Simulation summary

TaVGe in P4/nmm, no. 129; DFT (PBEsol); DOS near E_F (about ±0.2 eV): 0.570 states/eV per atom
Ba₅Co₅O₁₄ in P3̄m1, no. 164, F(O) center (site 1 of 3), site fraction 1/14; DFT (PBEsol); M_tot per cell: 10 Bohr magnetons; maximum atom-resolved spin moment: 2.582 Bohr magnetons
MgTe in F-43m, Sn substituting for Te, 1 in 27; DFT (PBEsol); M_tot per cell: 1.998 Bohr magnetons; maximum atom-resolved spin moment: 0.552 Bohr magnetons
Pd₂Ag₂Al in I4/mmm, no. 139; PET-OMAD-S (machine-learned potential); elastic stiffness coefficient c44: 69.26 GPa; ν_VRH: 0.342; v_L (polycrystal): 4.514 km s⁻¹; transverse elastic wave velocity in the polycrystal: 2.213 km s⁻¹; Θ_D (elastic): 299.2 K
TaRu₂Rh in P4/mmm, no. 123, neutral Ta(Rh) center, 32-atom simulation cell; DFT (r2SCAN); DOS near E_F (about ±0.4 eV): 0.870 states/eV per atom
Ti3Sn in Pm-3m, Cd substituting for Sn, 1 in 8; rVV10+SOC; DOS near E_F (about ±0.4 eV): 1.511 states/eV per atom
Pb7S3Se4 in Cm, neutral Se-on-S antisite (site 2 of 3), 42-atom cell; hybrid DFT (HSE06); calculated largest spacing between adjacent energy levels near the Fermi level: 0.780 eV; calculated HOMO-LUMO gap: 0.780 eV
Sc₄C₂Bi in R3̄m, no. 166; optB88-vdW; DOS near E_F (about ±0.4 eV): 0.612 states/eV per atom
B-V2O5 in C2/c, Pt substituting for V, 25% Pt; optB88-vdW (remark: doubtful: the moment doesn't fit the electron count, so bands are partly filled on this k-mesh); M_tot per cell: 0.792 Bohr magnetons; maximum atom-resolved spin moment: 0.228 Bohr magnetons
BaMgCu₂ in R3̄m, no. 166, Ga(Mg) center, site fraction 1/8; hybrid DFT (HSE06); DOS near E_F (about ±0.4 eV): 0.459 states/eV per atom
Ag₂Sn in I4/mmm, no. 139; r2SCAN+SOC; calculated energy band gap: 0.00 eV
YPd₂Zn₄ in P4₂/mnm, no. 136, (100) face, 3.7 Å thick; DFT (PBEsol) (remark: doubtful); DOS near E_F (about ±0.2 eV): 0.616 states/eV per atom